Calculated properties

RhPt3Al3Ge (No. 146) / PBE / net spin moment 0.00 μB/atom